| compound | space group | system | method | remark | binding energy of interstitial F to the vacancy (positive if they attract, without zero-point energy) [eV] | binding energy of interstitial F to the vacancy (positive if they attract, with zero-point energy from r2SCAN) [eV] |
|---|---|---|---|---|---|---|
| Nb2N | P-31m | F trapped at a vacancy of N, the lowest of the inequivalent N sites, F next to 6 Nb | PBEsol on rescaled r2SCAN geometries | not checked against measurements | 1.08 | 1.12 |
| RuTi | Pm-3m | F at a vacancy trap on the Ru sublattice, fluorine with 1 Ru and 4 Ti in its coordination shell | r2SCAN+rVV10 on rescaled r2SCAN geometries | not checked against measurements | 3.65 | 3.65 |